First-principles data

* fluorinated (-111) facet of m-ZrO2 carrying 18.0 F per square nanometre, reaction Zr* + 4 F* + iPrOH(g) → Zr vacancy + ZrF3(OiPr)(g) + HF(g) at a top Zr atom (originally bonded to 6 F; already out on the surface, 6.4 Å from its lattice site), rebuilt surface, 1.33 nm² simulation cell: ωB97M-V//r2SCAN+rVV10 (remark: r2SCAN+rVV10 missed its lab check on which materials etch; the surface has many rebuilt forms, and lower ones may exist; the surface is metastable, as it has a lower form) overall reaction energy per atom removed 2.86 eV